With PBE0-D3(BJ), we obtain for gaseous CrI a d(Cr-I), centre to ligand of 2.542 angstrom, a q(Cr) of the central atom, IAO of 0.54 e and a central-atom Cr charge from Bader charge analysis of 0.60 e.
With ωB97X-D3(BJ), we obtain for gaseous CrI3 (name: chromium triiodide) a centre-to-ligand Cr–I distance of 2.454 angstrom and an I–Cr–I valence angle of 120 degrees.
Calculations on gaseous CrI2 with PBE0-D3(BJ) yield a d(Cr-I), centre to ligand of 2.521 angstrom, a q(Cr) of the central atom, IAO of 0.94 e and a central-atom Cr charge from Bader charge analysis of 1.07 e.
Calculations on gaseous CrI2⁻ (sextet, anion of: chromium diiodide) with ωB97X-D3(BJ) yield a centre-to-ligand Cr–I distance of 2.632 angstrom and an I–Cr–I valence angle of 180 degrees.